## OH-terminated amorphous HfO2 (6.7 OH nm⁻²), C atom (bonded to 3 H and C) of intact adsorbed butanal, θ = 0.84 nm⁻²
r2SCAN+rVV10 results
remark: one small patch, and a learned potential made the glass; a bond of the surface opens
shortest bond length C-H: 1.09 Å
longest bond length C-H: 1.10 Å
bond length C-C: 1.52 Å
height above the adsorbate-free surface's top heavy atom: 1.7 Å

## gas-phase ion-pair formation e⁻ + GaMe(vinyl) → Ga(vinyl)⁺ + CH3⁻ + e⁻
B2GP-PLYP-D3(BJ)//ωB97X-D3(BJ) results
remark: not checked against measurements
thermochemical threshold energy at 0 K: 9.26 eV

## additional germanium atom in the amorphous Ru50Ta50 matrix, largest-void insertion with ionic relaxation, mean of the per-site values
PBEsol on r2SCAN geometries results
remark: the same calculation in r2SCAN missed its lab check; a learned potential made the glass; single hops understate the barrier to diffusion
barrier of the easiest single hop: 1.30 eV

## Cu (Fm-3m, cubic), cleavage along a (111) plane doped with Nb at Cu sites, Γ_Nb = 4.52 nm⁻² (1 per 4 primitive 2D cells), cell charge q = 0, cleaved between atomic planes spaced by 2.06 Å
r2SCAN meta-GGA results
traction (at a rigid opening of 2.2 Å): 3.78 GPa

## 3-layer stack of H-MoTe2 in AbA BcB CbC stacking, stacking listed bottom to top, anions in uppercase
HSE06 on r2SCAN+rVV10 geometries results
remark: not checked against measurements
share of the conduction band minimum on layer 2 from the bottom: 46 %
share of the conduction band minimum on layer 3 from the bottom: 26 %

## gas-phase ion-pair dissociation e⁻ + TeOCl → TeO⁺ + Cl⁻ + e⁻
r2SCAN-D4//ωB97X-D3(BJ) results
remark: not checked against measurements
thermochemical threshold energy at 0 K: 8.51 eV

## amorphous multicomponent oxide with In, Ga and Zn cations in a mole ratio of 1:2:1, Ga atom (bonded to 6 O; to 5 O without the defect; 3.80 Å from the defect) at an O vacancy holding one H (charge +1; as H on metal; the missing O was bonded to 1 In, 1 Ga and 1 Zn; nearest metals Ga at 1.8 Å, In at 2.1 Å, Zn at 2.5 Å, Ga at 2.8 Å and Zn at 3.4 Å)
HSE06 on r2SCAN geometries results
remark: such values missed their lab check; a learned potential made the glass
quadrupole coupling C_Q of ⁷¹Ga: 4.5 MHz

## amorphous InGaZnO4 with a low mass density of 5.53 g cm⁻³, O atom (bonded to 2 In and 2 Zn; to 2 In and 1 Zn without the defect; 3.69 Å from the defect) at interstitial H (charge +1; as a hydroxyl; nearest metals In at 2.6 Å, In at 2.6 Å, In at 2.7 Å, Ga at 2.8 Å and Ga at 2.8 Å)
HSE06 on r2SCAN geometries results
remark: such values missed their lab check; a learned potential made the glass; includes a lasting rearrangement of the glass
quadrupole coupling C_Q of ¹⁷O: -3.81 MHz

## gas-phase dissociative ionization e⁻ + SiCl(NMe2)3 → SiCl(NMe2)2⁺ + NMe2 + 2 e⁻
r2SCAN-D4//ωB97X-D3(BJ) results
remark: not checked against measurements
thermochemical threshold energy at 0 K: 9.70 eV

## monoclinic CuF2 (P21/c)
RPBE//rev-vdW-DF2 results
remark: not checked against measurements; open d shells are described poorly without a U
harmonic enthalpy of formation at 298 K (from solid Cu and F2 gas at 1 bar): -1.427 eV/atom

## the gas-phase dissociation SrMe2⁻ → SrMe + CH3⁻
ωB97M-V//ωB97X-D3(BJ) results
remark: not checked against measurements
dissociation energy at 0 K: 2.62 eV

## otherwise clean AlN(11-20), reaction NH2* → NH* + H* (decomposition of an adsorbed fragment; the group's H moves to a surface N atom that is three or more bonds from its site, and its N atom bonds to a surface Al atom that is two bonds from its site) at two bonded surface atoms (Al-NH2 and N-H), 1.07 nm² cell
HSE06-D3(BJ)//r2SCAN+rVV10 results
remark: its k-points omit Γ, so the gap may be too wide
computed gap of the thin slab with its surface states (before the step): 3.79 eV
highest occupied level of the slab (before the step, relative to vacuum): -5.83 eV
lowest unoccupied level of the slab (before the step, relative to vacuum): -2.04 eV
computed gap of the thin slab with its surface states (at the transition state): 3.56 eV
computed gap of the thin slab with its surface states (with the products adsorbed): 3.57 eV

## gaseous (SiMe2OMe)2O, name: 1,3-dimethoxytetramethyldisiloxane
PBE0-D3(BJ)//ωB97X-D3(BJ) results
remark: not checked against measurements
adiabatic ionization energy (the cation is rearranged): 8.34 eV

## V atom occupying the molybdenum site next to adsorbed atomic hydrogen in a single 2H-MoSe2 layer in vacuum
rev-vdW-DF2 results
most stable charge with Fermi level in mid gap: 0.00 e

## bare (0001) face of ruthenium, reaction benzotriazole → C6H4N3* + H* (by N-H scission), 1.01 nm² surface unit cell, gas-phase pressure of 10 Pa
transition-state theory on r2SCAN+rVV10 results
remark: this method missed its lab check on sticking probabilities; with estimated vibrations
log10 of the net rate per site in s⁻¹, ignoring competing reactions (150 °C): 4.4
log10 of the net rate per site in s⁻¹, ignoring competing reactions (250 °C): 4.3
log10 of the net rate per site in s⁻¹, ignoring competing reactions (350 °C): 4.3
log10 of the net rate per site in s⁻¹, ignoring competing reactions (450 °C): 4.3

## MoSe2 bilayer capped with a WSe2 monolayer and stacked AbA CaC AcA from bottom to top, sites labeled bottom to top, uppercase for anions and lowercase for cations, strained to the same lattice parameter
rev-vdW-DF2 with spin-orbit coupling results
remark: not checked against measurements
share of the conduction band minimum on layer 2 from the bottom: 57 %
share of the conduction band minimum on layer 3 from the bottom: 17 %